Simulation summary

HSE06 run on Cs4RbAu5 (space group I4/m) finished: computed least direct gap = 2.52 eV, computed band gap with spin-orbit coupling = 2.48 eV
HSE06 run on monoclinic As2 Mg3 P2 Y2 (space group Pm, monoclinic) finished: computed least direct gap = 1.46 eV, computed band gap with spin-orbit coupling = 1.29 eV
r2SCAN run on trigonal In3 O6 Y1 (space group P31m, trigonal) finished: computed least direct gap = 1.87 eV
r²SCAN+U run on monoclinic Fe1 O4 Ru1 (space group P2/c, monoclinic) finished: computed least direct gap = 1.03 eV
r²SCANh run on needle-like SrHfSe3 (space group Pnma) finished: computed least direct gap = 1.09 eV, computed band gap with spin-orbit coupling = 1.04 eV, density = 6.45 g/cm³, energy above competing phases = 16 meV/atom
HSE06 run on monoclinic Ac1 Mo2 O12 Ra4 Th1 (space group Cc, monoclinic) finished: computed least direct gap = 1.70 eV, density = 8.50 g/cm³, energy above competing phases = 15 meV/atom
HSE06 run on Ge (space group P21) finished: computed least direct gap = 0.64 eV
r2SCAN run on orthorhombic Bi2 O3 (space group Fdd2, orthorhombic) finished: computed least direct gap = 2.94 eV; vs observed: Bi2 O3 (β, tetragonal, P-421c): band gap = 2.58 eV
HSE06 run on trigonal Li5 Mg1 Sb1 Te2 (space group P-3m1, trigonal) finished: computed least direct gap = 2.75 eV, computed band gap with spin-orbit coupling = 1.79 eV
r2SCAN run on rhombohedral Br1 K1 O3 (space group R3m, rhombohedral) finished: computed least direct gap = 4.20 eV
HSE06 run on Ca2FeNbO6 (space group P1) finished: computed least direct gap = 2.92 eV
HSE06 run on monoclinic Mg2 N8 Si5 (space group Cc, monoclinic) finished: computed least direct gap = 4.78 eV